First-principles data

## InGdS2 (R-3m, No. 166)
GGA-PBEsol results
heat of formation: -1.41 eV per atom

## AuNi3C (Pm-3m, No. 221)
r2SCAN meta-GGA results
heat of formation: 0.08 eV per atom

## Co5Pt2Fe2Mn (P4/mmm, No. 123)
r2SCAN meta-GGA results
heat of formation: -0.17 eV per atom

## PtVSe3Te (C2/m, No. 12)
rev-vdW-DF2 results
heat of formation: -0.39 eV per atom

## Ge7STe6 (R-3m, No. 166)
PET-OMAD-S (machine-learned potential) results
heat of formation: -0.11 eV per atom

## GaAu4 (I-42m, No. 121)
r2SCAN meta-GGA results
heat of formation: -0.01 eV per atom

## InTe2 (P63/mmc)
DFT-LDA results
remark: doubtful: it includes the strain energy of another functional's geometry
heat of formation: -0.02 eV per atom

## W3Ta2Nb3 (Immm, No. 71)
HSE06 hybrid DFT results
heat of formation: -0.04 eV per atom

## Ni12Ta2Si7 (P-3, No. 147)
HSE06 hybrid DFT results
remark: doubtful: it includes the strain energy of another functional's geometry
heat of formation: -0.54 eV per atom

## In2AlP2As (P3m1)
LAK results
remark: doubtful: it includes the strain energy of another functional's geometry
heat of formation: -0.49 eV per atom

## AlGaPd2Mg4 (P-6m2, No. 187)
PET-OMat-S (machine-learned potential) results
heat of formation: -0.50 eV per atom

## Bi2Ba5OTe (P4/mmm, No. 123)
r2SCAN meta-GGA results
heat of formation: -1.78 eV per atom